First-principles data

AlCu2YSr2O7 in No. 46
functional: r²SCAN and HSE06
maximum squared thickness-shear coupling factor: 1.1 %
largest thin-film piezoelectric coefficient e31,f: 0.41 C/m2
maximum energy harvesting figure of merit: 1.2 GPa

Co2CdF6 in No. 162
functional: r²SCAN+U
Cd phonon band center: 134 cm^-1
Co phonon band center: 220 cm^-1
F phonon band center: 285 cm^-1

CaMg3Si4O12 in C2
functional: r2SCAN
constant-volume specific heat capacity at 298 K: 0.779 J/(g K)

SnCa5Se6 in No. 12, at 300 K
functional: r²SCAN+rVV10
κL along a in a single 100 nm grain: 3.1 W m-1 K-1
κL along b in a single 100 nm grain: 2.7 W m-1 K-1
phonon thermal conductivity in the c direction inside one 100 nm grain: 3.1 W m-1 K-1

AuAsO4 in C2/c, at 600 K
functional: r2SCAN
median group velocity vg of the heat carriers in the most thermally resistive direction: 1.3 km/s
median lifetime of heat-carrying phonons along the direction of lowest thermal conductivity: 9.8 ps

WGa2MnO8 in No. 65, at 600 K
functional: r²SCAN+U
lattice thermal conductivity: 3.8 W m-1 K-1
lattice thermal conductivity without isotope scattering: 3.8 W m-1 K-1
κ_lat (grain size 100 nm): 3.4 W m-1 K-1
lattice thermal diffusivity αL: 1.0 mm²/s
isochoric volumetric heat capacity: 3.70 MJ/(m³ K)
heat-capacity-weighted anharmonic phonon linewidth as a percentage of frequency: 6.4

ZnCaSrF6 in No. 163
functional: r2SCAN
conduction-band Fröhlich electron–phonon coupling constant: 5.17
electron-polaron binding energy Eb: 220 meV
electron polaron effective mass: 2.4 m_e
averaged LO-phonon energy ELO: 39 meV

BaTeS2O8 in C2/m
functional: r2SCAN
remark: has imaginary modes; without LO-TO splitting
top zone-centre optical mode: 1233 cm^-1